Computed values

Bi at the Σ13 (431)[-111] symmetric tilt grain boundary in fcc Cu, one solute atom per 0.98 nm² by r2SCAN (remark: not checked against measurements) -> ΔE_seg,FS from substitutional bulk Cu, minimum-energy site on either fracture surface, negative if bound -3.28 eV